LDA run on BaCa4Se3Te2 (Cm, #8) (remark: doubtful: it includes the strain energy of another functional's geometry) finished: ΔH_mix relative to BaCa4Te5 (C2/m) and BaCa4Se5 (C2/m) = 20.98 meV/atom